Simulation summary

r2SCAN+rVV10 predicts that ordered ZnSnSb1.5As0.5 (100) (space group C2, No. 5) has a surface formation energy of 0.69 J m-2.
r2SCAN predicts that ordered W0.625Mo0.375 (space group P4/mmm, No. 123) has a r2SCAN plasma frequency of 7.34 eV, a r2SCAN square-wire resistivity ρ (w = 8 nm, T = 300 K) of 17.3 μΩ-cm, a r2SCAN electron-phonon resistivity at 77 K in the Ziman approximation of 0.71 μΩ-cm, a τ_Drude (300 K, r2SCAN) of 15.5 fs, a temperature coefficient of resistivity (TCR) due to electron-phonon scattering at room temperature, calculated with r2SCAN of 0.375 % per K and a resistivity ratio of the least conductive to the most conductive direction at the r2SCAN level of 1.12.
r2SCAN predicts that MnFe4Ga (01-12) (space group P3m1, No. 156) has a surface formation energy of 1.97 J m-2.
r2SCAN+rVV10 gives magnesium thiogallate (space group R-3m, No. 166) a ΔEf of -1.08 eV/atom.